Compound	Symmetry	Theory	Remark	Formation enthalpy [eV atom⁻¹]
PbCdI4	P2/m	MS2	doubtful: it includes the strain energy of another functional's geometry	-0.70